Calculated properties

- Ge3 Si5 Sn6 [P1], Al$_{\mathrm{Sn}}$ (site 5 of 6), 1 in 12: r2SCAN+rVV10 (remark: doubtful) density of states within about 0.4 eV of the Fermi level 0.092 states/eV per atom
- Mg1 S2 Se1 Zn2 [P3m1], As$_{\mathrm{Se}}$, under +1.5% of biaxial strain in the (0001) plane (on the ordered crystal's own axes), 1 in 4: PW91 (remark: doubtful: the moment doesn't fit the electron count, so bands are partly filled on this k-mesh) calculated widest gap near the Fermi level 1.066 eV, calculated gap between filled and empty levels 0.000 eV
- GaAl$_{4}$P$_{5}$ (gallium aluminum phosphide) [Imm2], P$_{\mathrm{Al}}^{0}$ (site 2 of 2), 30-atom cell, from the pure elements: LDA (remark: doubtful: it includes the strain energy of another functional's geometry) formation energy 2.96 eV
- TaPbS$_{2}$ (tantalum lead sulfide) [P6$_{3}$/mmc], Ta$_{\mathrm{Pb}}^{0}$, 32-atom cell, from the pure elements: PBE (remark: doubtful: it includes the strain energy of another functional's geometry) formation energy 2.47 eV
- ScCdInO4 [Imma]: PBE lattice constant a 6.473 Å, lattice constant b 6.545 Å, lattice constant c 9.245 Å
- AlGa$_{2}$As$_{3}$ (aluminum gallium arsenide) [Cmc2$_{1}$]: PBEsol longitudinal speed of sound in a polycrystal 5.142 km/s, transverse speed of sound in a polycrystal 2.910 km/s, elastic Debye temperature 338.8 K
- TaNbN$_{2}$ (tantalum niobium nitride) [P$\bar{6}$]: MACE-MPA-0 (machine-learned potential) elastic constant C44 98.14 GPa, highest zone-centre vibration of the computed cell 556.3 cm⁻¹
- MgZn$_{2}$O$_{3}$ (magnesium zinc oxide) [P3m1], Li$_{\mathrm{Mg}}$ (site 1 of 2), 1 in 6: WC (remark: doubtful: it includes the strain energy of another functional's geometry) substitution energy 3.43 eV
- C54 titanium digermanide, (100) facet, 7.5 Å film: PBEsol density of states within about 0.2 eV of the Fermi level 0.837 states/eV per atom
- RuNiGe$_{2}$ (ruthenium nickel germanide) [Pmc2$_{1}$], (010) facet, 12.3 Å film: MACE-MPA-0 (machine-learned potential) surface energy 2.11 J/m2
- LiH2OBr [Cmcm], neutral Li vacancy (2-fold site), 40-atom cell, from the pure elements: PBE formation energy 4.65 eV
- B1 lead(II) selenide, (001) facet, 9.4 Å film: PET-OMAD-S (machine-learned potential) surface energy 0.28 J/m2
- epsilon-GaTe [P-6m2], sheet, 1 layer: PBE ionization energy 5.33 eV; vs expt.: GaTe (C2/m): ionisation energy 4.95 eV
- KNaTe [Pnma], (001) surface, 14.1 Å film: PBE0@PBE electron affinity 1.28 eV
- As1 Ca2 P5 [Cm]: PET-OMAD-S (machine-learned potential) bulk modulus 51 GPa
- MoCoSi (molybdenum cobalt silicide) [F$\bar{4}$3m], Al$_{\mathrm{Si}}$, 25% Al: PBE (remark: doubtful: the average over energy may be far from the value at the Fermi level itself, and can even change the other way) density of states within about 0.4 eV of the Fermi level 0.921 states/eV per atom, spin polarisation near the Fermi level 16.96 %